DFT results

crystal & theory & size of the barrier's strain [%] \\
\hline
cation-first InAs-on-GaInAs$_{2}$ heterojunction at a strain of +0% & DFT (PBEsol) & 3.51 \\
anion-first junction between ZnCdSe$_{2}$ and underlying GaIn$_{3}$As$_{4}$ held at +0% strain & DFT (PBEsol) & 2.10 \\
cation-first Ga$_{3}$InP$_{3}$As-on-GaAs heterojunction at a strain of −1% & DFT (PBEsol) & 0.0127 \\
AlGa₃As₂Sb₂ strained by +0.25% and capped with AlGaIn₂As₄, cation layer first & DFT (PBEsol) & 0.529 \\
AlInAs$_{2}$/InAs (ε = +0%, cation-first stacking, Ge–Ge pairs) & DFT (PBEsol) & 3.50 \\
cation-first Mg$_{2}$Cd$_{2}$Se$_{3}$Te/In$_{2}$PAs heterojunction with As–Be pairs at −0.6% substrate strain & DFT (PBEsol) & 2.88 \\
anion-first junction between Ga$_{4}$AsSb$_{3}$ and underlying GaIn$_{3}$As$_{4}$ held at +0.6% strain & DFT (PBEsol) & 0.286 \\
AlInAs$_{2}$/AlIn$_{3}$As$_{4}$ (ε = +0.25%, cation-first stacking, Ge–Ge pairs) & DFT (PBEsol) & 2.01 \\
cation-first MgZn$_{3}$Se$_{3}$Te/In$_{2}$PAs heterojunction with As–Zn pairs at −0.3% substrate strain & DFT (PBEsol) & 2.46 \\
cation-first Ga$_{2}$AsSb-on-GaIn$_{3}$As$_{4}$ heterojunction at a strain of +0.6% & DFT (PBEsol) & 2.21 \\
cation-first GaInAs$_{2}$-on-Ga$_{2}$AsSb heterojunction at a strain of +0% & DFT (PBEsol) & 0.213 \\
InP on In2PAs at +0% strain, cation first & DFT (PBEsol) & 1.78 \\
cation-first In$_{4}$P$_{3}$As-on-GaIn$_{3}$As$_{3}$Sb heterojunction at a strain of −1.2% & DFT (PBEsol) & 1.45 \\
cation-first In$_{2}$PSb-on-InSb heterojunction at a strain of +0.1% & DFT (PBEsol) & 5.28 \\
anion-first junction between AlIn$_{3}$P$_{2}$As$_{2}$ and underlying AlGa$_{3}$As$_{4}$ held at −0.5% strain & DFT (PBEsol) & 4.16 \\
cation-first AlAs-on-GaAs heterojunction at a strain of −0.5% & DFT (PBEsol) & 0.763 \\